DFT results

crystal; functional; bulk modulus B under hydrostatic conditions [GPa]
antiperovskite BiSr3N; r²SCAN, under hydrostatic pressure; 48